DFT results

* hexagonal Mg3NiPd2Ga3 (P-62m, No. 189): DFT-LDA (remark: doubtful: it includes the strain energy of another functional's geometry) ΔE_mix vs. P-62m MgPdGa and P-62m MgNiGa -25.14 meV/atom